Within HSE06 on r2SCAN geometries, 4H-SiC (P63mc) doped with gallium to 1.3×10²¹ cm⁻³ (2.78% of the silicon sites) (periodic supercell, dopant charge state q = 0, h site next to 4 C, undoped r2SCAN cell parameters, site point group 3m, SOC not included) (remark: not checked against measurements; another form is close in energy, and other methods may prefer it) is found to have an energy shift on doping of the lowest component of the split conduction band minimum of 0.068 eV, a spectral weight of the lowest level formed by splitting of the conduction band edge E<sub>c</sub> of 85 %, an energy shift on doping of the second-lowest component of the split conduction band minimum of 0.258 eV and a spectral weight of the second-lowest CBM-derived level of 14 %.
2H-MoTe2 (P63/mmc) with P on 6.25% of the Te sites (1.6×10²¹ cm⁻³) (bulk layered crystal, periodic array of neutral dopants, at the undoped r2SCAN+rVV10 lattice, no spin-orbit coupling) was studied in r2SCAN on r2SCAN+rVV10 geometries (remark: not checked against measurements; its carriers are neither clearly free nor bound), where its energy shift on doping of the lowest component of the split conduction band minimum equals 0.042 eV, its spectral weight of the lowest level formed by splitting of the conduction band edge E<sub>c</sub> equals 53 %, its energy shift on doping of the second-lowest component of the split conduction band minimum equals 0.145 eV and its spectral weight of the second-lowest CBM-derived level equals 32 %.
Sb-doped 3C-SiC (F-43m, 4.5×10²⁰ cm⁻³, 0.926% of C sites substituted) (periodically doped with neutral impurities, r2SCAN cell parameters from before doping, excluding SOC) was studied in TASK on r2SCAN geometries (remark: not checked against measurements), where its energy shift on doping of the lowest component of the split conduction band minimum equals -0.210 eV, its spectral weight of the lowest level formed by splitting of the conduction band edge E<sub>c</sub> equals 32 %, its energy shift on doping of the second-lowest component of the split conduction band minimum equals 0.012 eV and its spectral weight of the second-lowest CBM-derived level equals 66 %.